DFT results

With LAK, we obtain for orthorhombic MgPbZn2Te4 [Amm2] a directional harmonic mean hole mass ⟨1/m_h*⟩⁻¹ of 0.491 m₀. With LDA, we obtain for Cs2TiI3Cl3 [Fmm2] a directional harmonic mean hole mass ⟨1/m_h*⟩⁻¹ of 0.726 m₀.